Calculated properties

Compound & Case & Theory & Result \\
\hline
second transition state in the aqueous cleavage of the Si-Si bond of Si(SiH3)(OH)2-SiH3 (a cluster model of silicon) by NH2O⁻ & 3 further explicit waters, etchant at 1 mol/L, associative path; at this point: Si-Si breaks & ωB97M-V/SMD//B3LYP-D4 & Wiberg bond index of the Si–Si bond to the leaving group 0.26; intrinsic atomic orbital partial charge on the central silicon atom 1.41 e; partial charge on the leaving silicon from intrinsic atomic orbital analysis -0.22 e \\
first transition state in the aqueous cleavage of the Si-Si bond of SiH2(OH)-Si(GeH3)3 (a cluster model of SiGe) by HF & 3 further explicit waters, etchant at 1 mol/L, associative path; at this point: Si-F forms and 2 H transfers & ωB97M-V/SMD//B3LYP-D4 & Wiberg bond index of the Si–Si bond to the leaving group 0.91; intrinsic atomic orbital partial charge on the central silicon atom 0.93 e; partial charge on the leaving silicon from intrinsic atomic orbital analysis -0.10 e; WBI(Si–F, forming) 0.31 \\
first transition state in the aqueous cleavage of the Si-Si bond of Si(SiH3)2(OH)-SiH3 (a cluster model of silicon) by water (helped by NH3) & 3 further explicit waters, etchant at 1 mol/L, associative path; at this point: Si-O forms and H transfer & ωB97M-V/SMD//B3LYP-D4 & Wiberg bond index of the Si–Si bond to the leaving group 0.76; intrinsic atomic orbital partial charge on the central silicon atom 0.71 e; partial charge on the leaving silicon from intrinsic atomic orbital analysis 0.14 e; WBI(Si–O, forming) 0.37 \\
second transition state in the aqueous oxidation of the Si-Si bond of Si(SiH3)(OH)F-SiH3 (a cluster model of silicon) by HO2⁻ & 3 further explicit waters, etchant at 1 mol/L, multistep oxidation; at this point: Si-O forms, Si-Si breaks and O-O breaks & ωB97M-V/SMD//B3LYP-D4 & Wiberg bond index of the Si–Si bond to the leaving group 0.68; intrinsic atomic orbital partial charge on the central silicon atom 1.25 e; partial charge on the leaving silicon from intrinsic atomic orbital analysis 0.26 e \\
intermediate in the aqueous cleavage of the Si-Si bond of Si(OH)3-SiH3 (a cluster model of silicon) by HF & 3 further explicit waters, etchant at 1 mol/L, associative path; at this point: adduct & ωB97M-V/SMD//B3LYP-D4 & Wiberg bond index of the Si–Si bond to the leaving group 0.87; intrinsic atomic orbital partial charge on the central silicon atom 1.56 e; partial charge on the leaving silicon from intrinsic atomic orbital analysis 0.27 e; new-bond Si–F Wiberg index 0.45 \\
the first transition state in the aqueous cleavage of the Si-Si bond of Si(SiH3)(OH)2-SiH3 (a cluster model of silicon) by HF2⁻ & 3 further explicit waters, etchant at 1 mol/L, associative path; at this point: Si-F forms and 2 H transfers & ωB97M-V/SMD//B3LYP-D4 & Wiberg bond index of the Si–Si bond to the leaving group 0.93; intrinsic atomic orbital partial charge on the central silicon atom 1.09 e; partial charge on the leaving silicon from intrinsic atomic orbital analysis 0.34 e; WBI(Si–F, forming) 0.18 \\
the first transition state in the aqueous oxidation of the Si-Si bond of SiH2(OH)-SiH2PH2 (a cluster model of phosphorus-doped silicon) by HO2⁻ & 3 further explicit waters, etchant at 1 mol/L, multistep oxidation; at this point: Si-O forms & ωB97M-V/SMD//B3LYP-D4 & Wiberg bond index of the Si–Si bond to the leaving group 0.93; intrinsic atomic orbital partial charge on the central silicon atom 0.88 e; partial charge on the leaving silicon from intrinsic atomic orbital analysis 0.32 e; WBI(Si–O, forming) 0.18 \\
first transition state in the aqueous cleavage of the Si-Si bond of Si(OH)3-SiH3 (a cluster model of silicon) by HF2⁻ & 3 further explicit waters, etchant at 1 mol/L, associative path; at this point: Si-F forms & ωB97M-V/SMD//B3LYP-D4 & Wiberg bond index of the Si–Si bond to the leaving group 0.89; intrinsic atomic orbital partial charge on the central silicon atom 1.55 e; partial charge on the leaving silicon from intrinsic atomic orbital analysis 0.28 e; WBI(Si–F, forming) 0.17 \\
first intermediate in the aqueous cleavage of the Si-Si bond of SiH(SiH3)F-SiH3 (a cluster model of silicon) by OH⁻ & 3 further explicit waters, etchant at 1 mol/L, associative path; at this point: adduct & ωB97M-V/SMD//B3LYP-D4 & Wiberg bond index of the Si–Si bond to the leaving group 0.95; intrinsic atomic orbital partial charge on the central silicon atom 0.75 e; partial charge on the leaving silicon from intrinsic atomic orbital analysis 0.34 e; new-bond Si–O Wiberg index 0.52 \\
intermediate in the aqueous oxidation of the Si-Si bond of SiH2F-SiH3 (a cluster model of silicon) by H2O2 & 3 further explicit waters, etchant at 1 mol/L, multistep oxidation; at this point: adduct & ωB97M-V/SMD//B3LYP-D4 & Wiberg bond index of the Si–Si bond to the leaving group 0.93; intrinsic atomic orbital partial charge on the central silicon atom 0.92 e; partial charge on the leaving silicon from intrinsic atomic orbital analysis 0.31 e; new-bond Si–O Wiberg index 0.40 \\
intermediate in the aqueous oxidation of the Si-Si bond of Si(SiH3)(CH3)(OH)-SiH3 (a cluster model of silicon with carbon) by peracetic acid & 3 further explicit waters, etchant at 1 mol/L, multistep oxidation; at this point: adduct & ωB97M-V/SMD//B3LYP-D4 & Wiberg bond index of the Si–Si bond to the leaving group 0.94; intrinsic atomic orbital partial charge on the central silicon atom 0.84 e; partial charge on the leaving silicon from intrinsic atomic orbital analysis 0.37 e \\
first transition state in the aqueous cleavage of the Si-Si bond of SiH(OH)2-SiH3 (a cluster model of silicon) by HF2⁻ & 3 further explicit waters, etchant at 1 mol/L, associative path; at this point: Si-F forms & ωB97M-V/SMD//B3LYP-D4 & Wiberg bond index of the Si–Si bond to the leaving group 0.93; intrinsic atomic orbital partial charge on the central silicon atom 1.23 e; partial charge on the leaving silicon from intrinsic atomic orbital analysis 0.33 e; WBI(Si–F, forming) 0.10 \\